- Sr2La6Cu3IrO16 [C2/m]: DFT-r2SCAN shear modulus 43.4 GPa, Young's modulus 117 GPa, Poisson ratio 0.35, density 7.11 g/cm³, hydrostatic bulk modulus 133 GPa, universal anisotropy index 1.0
- Ca2ScSbO6 [P21/m]: DFT-r2SCAN shear modulus 91.7 GPa, Young's modulus 231 GPa, Poisson ratio 0.26, density 4.66 g/cm³, hydrostatic bulk modulus 159 GPa, universal anisotropy index 0.05
- TiAsSe [Immm]: DFT-r2SCAN shear modulus 73.5 GPa, Young's modulus 178 GPa, Poisson ratio 0.21, density 6.19 g/cm³, hydrostatic bulk modulus 102 GPa, universal anisotropy index 0.47
- Ag4In3Sn [Pmm2]: DFT-r2SCAN shear modulus 15.7 GPa, Young's modulus 43.5 GPa, Poisson ratio 0.39, density 8.71 g/cm³, hydrostatic bulk modulus 62.4 GPa, universal anisotropy index 1.6